## Ga2Se2Te [#109], Pb-on-Ga substitution, site fraction 1/12
optPBE-vdW results
calculated widest gap near the Fermi level: 0.926 eV
calculated gap between filled and empty levels: 0.025 eV

## titanium disulfide [#12], ultrathin sheet, 4-layer stack
r²SCAN-L results
ionization energy: 5.92 eV

## VZr2S4Te2 [#8]
rVV10 results
density of states within about 0.2 eV of the Fermi level: 0.472 states/eV per atom
spin polarisation near the Fermi level: 78.38 %
shear modulus (Hill average): 15.63 GPa
Young's modulus (Hill average): 39.12 GPa
largest spin moment on one atom: 1.209 μB
Poisson's ratio (Hill average): 0.252

## Sn2K2S5 [#15], neutral S monovacancy (site 1 of 3), 36-atom cell, chemical potentials of the pure elements
r2SCAN results
formation energy: 2.15 eV

## CdHgSeTe [R3m]
BEEF-vdW results
calculated band gap: 0.00 eV

## ZrNAt [#59]
DD-r²SCANH results
calculated band gap: 1.84 eV

## V3Ru5 [Pbam]
PBEsol results
density of states within about 0.4 eV of the Fermi level: 0.603 states/eV per atom

## SnIrSc [#189]
PET-MAD-S 1.6 (machine-learned potential) results
volume: 18.7 Å³/atom

## Sn2Ni4Ca [#140], (101) surface, 8.1 Å slab
PBEsol results
work function: 4.03 eV

## Fe2Pt9Zn [P4/mmm], neutral Pt vacancy (site 1 of 4), 48-atom cell, from the pure elements
SevenNet-0 (machine-learned potential) results
formation energy: 0.69 eV

## Al6IrSi2 [#157], Pt-on-Ir substitution, site fraction 1/6
PET-OMAD-S (machine-learned potential) results
substitution energy: -0.15 eV

## In4Al3PAs6 [R3m], neutral Al-on-As antisite (site 3 of 6), 42-atom cell
r2SCAN results
remark: doubtful: the moment doesn't fit the electron count, so bands are partly filled on this k-mesh
calculated gap between filled and empty levels: 0.000 eV

## Sc3In2Al2N7 [R3m], O substituting for N (site 7 of 7), 14.3% O
optB88-vdW results
calculated gap between filled and empty levels: 0.000 eV

## Ta4CuGa [P4/mcc], neutral Cu-on-Ga antisite, 24-atom cell
r2SCAN results
mean outward shift of the defect site's first shell of neighbours: -0.034 Å
largest shift of a host atom: 0.040 Å

## L12 Ni3Pt [#221], (111) surface, 8.3 Å slab
MEAM (force field) results
surface energy: 1.61 J/m2

## PdCu4Zn5 [P4/mmm], (110) surface, 8.3 Å film
SOGGA results
remark: doubtful: the cells may differ in a second way, such as a distortion that only some of them made, so their differences needn't come from the stated change
work function: 4.69 eV

## In2Ni [#70], (010) surface, 4.7 Å slab
PBEsol results
density of states within about 0.2 eV of the Fermi level: 0.720 states/eV per atom

## Hf4O [#148], neutral O monovacancy (site 2 of 2), periodic cell with 30 atoms
HSE06 results
calculated gap between filled and empty levels: 0.000 eV

## Rh4Co [C2/m], (001) surface, 5.6 Å film
LDA results
density of states within about 0.2 eV of the Fermi level: 2.108 states/eV per atom
spin polarisation near the Fermi level: -1.04 %
largest spin moment on one atom: 1.518 μB

## MgPb2SSe2 [Imm2], (100) surface, 10.2 Å film
r2SCAN results
electron affinity: 3.76 eV

## BaSc2HfO6 [Pmc21], F substituting for O (site 3 of 4), 8.33% F
r²SCAN+D3(BJ) results
calculated widest gap near the Fermi level: 4.220 eV
calculated gap between filled and empty levels: 0.000 eV

## FeCu8 [I4/mmm], (110) surface, 10.7 Å film
r2SCAN results
remark: not the ground state
surface energy: 1.66 J/m2

## Sn2Zn2CaSr [#156], (11-20) surface, 4.7 Å slab
HSE06 results
calculated band gap: 0.48 eV

## Mg2Ba2AsPO [#63]
GAM results
volume: 24.4 Å³/atom